Computed values

* Fe3Ni2Pd (#65): r2SCAN meta-GGA logarithmic volume derivative of the magnetic moment 0.45, B 188 GPa
* KCr2Se4 (#10): r²SCAN+rVV10 NN Cr–Se separation 2.50 Å, NN K–Se separation 3.26 Å
* Fe6O7F5 (#1): r²SCAN+U shifted to the HSE06 gap n∞ 2.25, electronic part of the relative permittivity (εel) 5.08, refractive index at 589 nm 2.73, long-wavelength Δn 0.335, 589 nm birefringence 0.908, direct optical absorption onset E_onset at 1 μm⁻¹ 1.91 eV
* Ag2PuO4 (Cmmm): r²SCAN+U ΔHf -1.55 eV per atom